First-principles data

## TiP2O7 (space group Pa-3)
r2SCAN meta-GGA results
ratio of bulk to shear moduli (K/G): 2.33
longitudinal speed of sound: 8.82 km/s
transverse sound velocity: 4.61 km/s
Debye-averaged speed of sound: 5.16 km/s
Debye temperature: 645 K
glass limit of κ_lat: 1.8 W/(m K)